Computed values

| crystal | case | method | number of atoms left out of place (interstitial, shifted or on another element's site) | number of atoms that took a like atom's site | final distance of the struck atom from its site [Å] |
|---|---|---|---|---|---|
| Si3N4 | N PKA, β-Si3N4 structure, on a threefold axis, 3-fold coordinated by Si, 182-atom supercell at 0 K, PKA direction about 3° off a bond axis, pointing toward that neighbour, 3° from the nearest bond direction, 87° from the c axis, impact parameter 0.1 Å with the Si atom 1.7 Å ahead, single trajectory at a PKA energy of 56.3 eV | r2SCAN molecular dynamics | 7 | 0.00 | 3.3 |